Calculated properties

Ca2InGa6 [P-3m1] by r2SCAN meta-GGA → electrons per atom (filled shells, Ga 4p) 2.3, band centre from the Fermi level (filled shells, Ga 4p) -3.36 eV